Formula & System & Theory & Remark & Result \\
\hline
AlCl2F on the Al-terminated (110) surface of Al3Ti & - & optB88-vdW//rev-vdW-DF2 & the same calculation in rev-vdW-DF2 missed its lab check & adsorption energy (negative if bound) -2.13 eV; formation energy (against Al(s), HCl(g), HF(g) and H2(g)) -5.68 eV \\
H(ads) on bare Nb(110), atomic adsorption & 0.81 adsorbates per nm² & RPBE & the same calculation in r2SCAN+rVV10 missed its lab check & adsorption energy (negative if bound) -3.09 eV; adsorption energy (against half a free H2 molecule) -0.80 eV \\
CO on an amorphous InGaZnO$_{4}$ film surface with [OH] = 6.9 nm⁻² & adsorbed as the whole molecule, 0.86 per square nanometre & rev-vdW-DF2//r2SCAN+rVV10 & not checked against measurements; one small patch, and a learned potential made the glass; the surface is metastable, as it has a lower form; at best metastable, as a reacted form is lower in r2SCAN+rVV10; a bond of the surface opens & adsorption energy (negative if bound) -0.42 eV \\
trisilylamine adsorbed on bare NiSi(010), in the setting Pnma, whose b is the shortest axis & adsorbed as the whole molecule, 0.89 per square nanometre & rev-vdW-DF2 & not checked against measurements; may include a relaxation of the slab itself; partly dissociated, with a bond stretched by over 18%; the thin slab distorts; the surface is metastable, as it has a lower form; at best metastable, as a reacted form is lower in r2SCAN+rVV10 & adsorption energy (negative if bound) -1.70 eV \\